Calculations on the aqueous-phase hydrolysis of the Ge-Si linkage by water in the GeH2(SiH3)-SiH3 cluster representing SiGe (cluster-continuum, 1 added explicit waters, pure H2O, direct pathway without adduct intermediate) with LC-ωPBE-D3(BJ)/SMD//B3LYP-D4 (remark: this method missed its lab check; ωB97M-V's barriers for Ge and SiGe are far above those from measured etch rates) yield a Gibbs energy barrier at 25 °C (largest rise from the reactants or any minimum reached first) of 222.7 kJ/mol and a log10 of the Eyring rate per bond in s⁻¹ (25 °C, in pure water) of -26.2.
Calculations on rock salt AlN with Ti on 8.33% of the cation sites and C on 8.33% of the anion sites (stress-free, one quasi-random Al44Ti4C4N44 cell) with LDA (remark: the same calculation in r2SCAN+rVV10 missed its lab check) yield an energy relative to the wurtzite phase of 140.7 meV per formula unit.
Calculations on a surface O atom (bonded to In, and to Si of the adsorbate; 0.6 Å above the adsorbate-free surface's top heavy atom) beside the adsorbed product of the step O-H* + SiH2(NEt2)2 → O-SiH2(NEt2)* + HNEt2 on hydroxylated (111)-oriented slab of bixbyite In2O3 with 3.4 bridged OH groups per nm² (adsorbate coverage of 0.56 per nm²) with r2SCAN+rVV10 (remark: the product may have lower forms) yield a bond length O-In of 2.11 Å and a bond length O-Si (to the adsorbate) of 1.59 Å.
Calculations on the reaction AsH3(g) → AsH2* + H* (dissociative adsorption; AsH2 goes to the Ga atom and H to the Sb atom) at two bonded surface atoms (bare Ga and bare Sb) on clean GaAs(110) (1.35 nm² cell) with ωB97M-V//r2SCAN+rVV10 (remark: not checked against measurements) yield an adsorption energy before reaction (negative if bound) of -0.68 eV, a reaction energy (from the separated reactants to the product) of -0.07 eV and a reaction energy (from the separated reactants to the product, at the best site found) of -0.63 eV.